Calculated properties

compound  space group  system  method  remark  result
CuGa2PSe2  I-4m2  -  HSE12s  -  strong-absorption onset (α = 10 μm⁻¹) 2.609 eV; reflectance (589 nm) 26.54 %; RI at 589 nm 3.109; imaginary part of the refractive index at 589 nm 0.209; RI at 193 nm 2.898; imaginary part of the refractive index at 193 nm 2.024
SrBiFeZrO6  R3  -  r2SCAN meta-GGA  not the ground state  volume per atom 13.3 Å³ per atom
orthorhombic MnFe$_{5}$CoNi  Immm  -  DFT-LDA  -  near-Fermi-level density of states (DOS, window half-width ≈ 0.2 eV) 1.283 states/eV per atom; spin polarization near the Fermi level -1.97 %; largest atomic spin magnetic moment 2.378 μB
monoclinic Ta$_{2}$Pd$_{4}$Ag$_{3}$  C2/m  -  PET-OMat-S (machine-learned potential)  without LO-TO splitting  maximum zone-center phonon frequency (no LO-TO splitting) 198 cm-1
tetragonal ErCoC  P4$_{2}$/mmc  [100] axis strained uniaxially by -0.8%  DFT (PBEsol)  -  volume per atom 14.2 Å³ per atom
trigonal ZrTeSe  P$\bar{3}$m1  fixed PdTeSe cell  r2SCAN+D3(BJ)  -  bulk modulus K 78 GPa
tetragonal ordered Sn$_{0.5}$Ge$_{0.5}$Te  P4/mmm  -  DFT-LDA  -  bulk modulus K 53 GPa
cubic SrPbGe$_{2}$O$_{6}$  Fm$\bar{3}$m  -  r2SCAN meta-GGA  -  calculated lowest direct bandgap 0.699 eV
orthorhombic CuAlSnSe$_{4}$  Imma  -  HSE06 hybrid DFT  doubtful  hole effective mass m$_{h}$* harmonically averaged over directions 0.523 m_0
monoclinic ordered PbZn$_{1.5}$Hg$_{0.5}$Te$_{3}$  C2/m  -  r2SCAN meta-GGA  -  crystallographic density D$_{x}$ 7.838 g cm⁻³; average nearest-neighbour interatomic distance 2.906 Å; lattice constant a 18.59 Å; b-axis lattice constant 4.301 Å; c-axis lattice parameter 8.658 Å; conventional unit-cell parameter β 105.2 deg
BaCuGa3  I4mm  -  DFT-LDA  -  near-Fermi-level density of states (DOS, window half-width ≈ 0.2 eV) 0.423 states/eV per atom
monoclinic Cd$_{3}$Hg$_{2}$ZnTe$_{6}$  Cm  +1.5% equibiaxial strain in (001)  Stillinger-Weber (force field)  -  energy relative to the unstrained structure 3.459 meV/atom; mean biaxial stress (tension positive) 1.107 GPa
orthorhombic Pb$_{2}$Sc$_{2}$O$_{5}$  Pbam  at a pressure of 6 GPa  HSE06 hybrid DFT  -  calculated band gap 2.58 eV
orthorhombic SrTaNO$_{2}$  Ima2  under biaxial strain of -4.5% in the (001) plane, other dimensions fixed  HSE06 hybrid DFT  -  average nearest-neighbour interatomic distance 2.038 Å; shortest Sr–neighbor distance in the first coordination shell 2.434 Å; d$_{max}$ from Sr to its first coordination shell 3.092 Å
ordered AlSe$_{0.5}$S$_{0.5}$  -  two-dimensional (2D) nanosheet, fixed Ga$_{2}$SeS cell  DFT (PBEsol)  -  m$_{e}$* 0.52 m_0
tetragonal Pd$_{5}$SnP  P4/mmm  -  r2SCAN meta-GGA  -  near-Fermi-level density of states (DOS, window half-width ≈ 0.2 eV) 0.448 states/eV per atom; arithmetic mean of the Voigt and Reuss shear moduli 45.37 GPa; E$_{VRH}$ 125.1 GPa; single-crystal elastic constant C11 228.0 GPa; single-crystal elastic constant C12 168.5 GPa; single-crystal elastic constant C13 129.2 GPa